| crystal | space group | theory | result |
|---|---|---|---|
| Li12MnO7 | Pnma | r2SCAN+U | bulk modulus K 88 GPa |
| Ba2GeO3 | P213 | r²SCAN | computed minimum direct band gap 2.85 eV |
| Co2VAl | Fm-3m | r²SCAN | theoretical density 6.95 g/cm³; decomposition energy (negative if stable) -81 meV per atom; cohesive energy of the solid 4.87 eV atom⁻¹; total DOS at the Fermi energy 0.28 per eV per atom |
| MnRu | Pm-3m | r²SCAN | net spin moment 1.57 μ_B/atom |